Calculated properties

compound & case & functional & remark & result \\
\hline
stack of α-In2Se3 (fourfold side down), α-In2Se3 (fourfold side down) and α-In2Se3 (fourfold side up) (bottom to top) in AbBcA BaAcB AcBbA stacking & stacking written from the bottom layer up, anion sites capitalized & rev-vdW-DF2 & not checked against measurements & lattice parameter fixed to that of the isolated monolayer 4.057 Å \\
Cu(111) (bare) versus SiOCH, represented by methylated amorphous SiO2 with 2.8 Si–CH3 and 1.4 OH per nm² & initial uptake of (ethylcyclopentadienyl)(pyrrolyl)ruthenium after the inhibitor bis(dimethylamino)dimethylsilane (100 Pa; a layer with a one-molecule gap in each cell wherever it stays, which leaves SiOCH with none), precursor supplied at 10 Pa & transition-state theory on r2SCAN+rVV10 (no better than guessing on published processes) & this method missed its lab check on sticking probabilities; first steps on ideal surfaces, not a film's selectivity; one patch of a glass that a learned potential made; the slab may have a lower form; this approach missed its lab check on selectivity; uptake on Cu(111) may be too high & log10 of the relative uptake rate on Cu(111) versus SiOCH at 150 °C 13.9; log10 of the relative uptake rate on Cu(111) versus SiOCH at 350 °C 6.5 \\
Ir(111) under a methylated silica monolayer that faces it with 4 metal-bound oxygens per Si8O12 cell & low-k dielectric model & r2SCAN+rVV10 & not checked against measurements; an idealized interface & energy gained as the hydroxylated monolayer bonds to the metal and releases H2 (positive if favorable) -0.116 J/m² \\
hexagonal BN & Ru interstitial, under the most favourable growth conditions for the dopant, Δμ_Ru = 0 eV relative to the elemental phase & r2SCAN+rVV10 with HSE06 band edges & a lower state may be missing; an unsure finite-size correction; not checked against measurements & formation energy in the +2 charge state with the Fermi level at the valence band maximum 0.60 eV \\
La:ZrO2, monoclinic P21/c, with La on 6.25% of cation sites, compensating V_O on 1.56% and uncompensated V_O on 1.56% of O sites & zero external stress, random alloy modelled by one Zr30La2O62 SQS & HSE06 on r2SCAN+rVV10 geometries & not checked against measurements & energy of the highest filled state with respect to the polar Pca2_1 phase's, with the anions as the alignment reference 0.07 eV; anion-aligned conduction band edge, with the polar Pca21 phase's conduction band edge as zero 0.13 eV \\
W(110) (bare) versus SiOCH, represented by methylated amorphous SiO2 with 2.8 Si–CH3 and 1.4 OH per nm² & initial uptake of bis(ethylcyclopentadienyl)ruthenium after the inhibitor bis(dimethylamino)dimethylsilane (100 Pa; a layer with a one-molecule gap in each cell wherever it stays, which leaves SiOCH with none), precursor supplied at 10 Pa & transition-state theory on rev-vdW-DF2//r2SCAN+rVV10 (no better than guessing on published processes) & this method missed its lab check on sticking probabilities; first steps on ideal surfaces, not a film's selectivity; one patch of a glass that a learned potential made; the slab may have a lower form; this approach missed its lab check on selectivity; uptake on SiOCH may be too high; uptake on W(110) may be too high & log10 of the relative uptake rate on W(110) versus SiOCH at 250 °C 17.8; log10 of the relative uptake rate on W(110) versus SiOCH at 350 °C 15.0 \\
CH2CHCCH adsorbed on Mo/N-terminated β-Mo2N(001) & - & optB88-vdW//rev-vdW-DF2 & the same calculation in rev-vdW-DF2 missed its lab check; the program warned about an electronic state & adsorption energy, with more negative values meaning stronger binding -3.50 eV; formation energy relative to CH4(g) and H2(g) 3.30 eV \\
perovskite LaScO3 & (001) film at -2% biaxial strain, space group P21/m & r2SCAN+rVV10 & not checked against measurements & Sc-site ECoN 6; maximum deviation of scandium from its ideal crystallographic position 0.00 Å; maximum deviation of oxygen from its ideal crystallographic position 0.59 Å \\